Computed values

hybrid DFT (HSE06) run on Ga3PdPt2LaCa2 (space group Amm2), external pressure of 6 GPa finished: atomic volume = 19.4 Å3/atom
rev-vdW-DF2 run on HfTaSnS6 (space group Cm) finished: atomic volume = 21.7 Å3/atom
DFT (LDA) run on SnMoSe4 (space group Cm), at 4 GPa finished: atomic volume = 20.3 Å3/atom
hybrid DFT (HSE06) run on Sr2HgPBi (space group P21/m) finished: computed bandgap energy = 0.19 eV